rhombohedral ordered NaCl0.8Br0.2 (R-3m, #166) (-1.5% equibiaxial strain in (0001)) was studied in DFT (PBEsol), where its εzz (z normal to the (0001) plane) equals 1.335 %.
rhombohedral Hf2Ta3V2C7 (R3m, #160) (-1.2% equibiaxial strain in (0001)) was studied in DFT (PBEsol), where its εzz (z normal to the (0001) plane) equals 0.892 %.
rhombohedral Ge3Ga2Te6 (R3m, #160) (-2% equibiaxial strain in (0001)) was studied in rev-vdW-DF2, where its εzz (z normal to the (0001) plane) equals 2.469 %.
four-layer hexagonal BaRuO3 (+3% equibiaxial strain in (0001)) was studied in DFT (PBEsol), where its εzz (z normal to the (0001) plane) equals -1.742 %.
hexagonal ordered In0.5Ga0.5S (P-6m2, #187) (+4.5% equibiaxial strain in (0001)) was studied in PBE+D3(BJ), where its εzz (z normal to the (0001) plane) equals -2.884 %.
Within DFT (PBE), hexagonal HfMoN2 (P-6m2, #187) (-2% equibiaxial strain in (0001)) is found to have an εzz (z normal to the (0001) plane) of 1.915 %.
Within DFT (PBEsol), rhombohedral BiCu3S3 (R-3, #148) (-1.6% equibiaxial strain in (0001)) is found to have an εzz (z normal to the (0001) plane) of 1.420 %.
Within DFT (PBEsol), 6H-ZnS (P63mc) (-0.8% biaxial strain in the (0001) plane) is found to have an εzz (z normal to the (0001) plane) of 0.516 %.
Within r²SCAN+D3(BJ), trigonal SnSSe (P3m1, #156) (-1.2% equibiaxial strain in (0001)) is found to have an εzz (z normal to the (0001) plane) of 0.935 %.
AuAg2PdIn (R3m) (-1.2% biaxial strain in the (0001) plane) was studied in DFT (r2SCAN), where its εzz (z normal to the (0001) plane) equals 1.385 %.
hexagonal ordered W0.5Mo0.5S2 (P-6m2, #187) (-1% equibiaxial strain in (0001)) was studied in PBE+D3(BJ), where its εzz (z normal to the (0001) plane) equals 0.341 %.
Within DFT (PBE), Li2MgMn3O8 (R-3m) (-0.8% biaxial strain in the (0001) plane) is found to have an εzz (z normal to the (0001) plane) of 0.445 %.
Within DFT (PBEsol), trigonal Ti3Nb3Al2C4 (P3m1, #156) (+0.5% equibiaxial strain in (0001)) is found to have an εzz (z normal to the (0001) plane) of -0.365 %.
8H-SiC (+1% equibiaxial strain in (0001)) was studied in DFT (PBEsol), where its εzz (z normal to the (0001) plane) equals -0.207 %.
trigonal VSSe (P3m1, #156) (-1% equibiaxial strain in (0001)) was studied in PBE+D3(BJ), where its εzz (z normal to the (0001) plane) equals 0.788 %.
rhombohedral MgSO (R3m, #160) (+1.6% equibiaxial strain in (0001)) was studied in DFT (PBEsol), where its εzz (z normal to the (0001) plane) equals -0.632 %.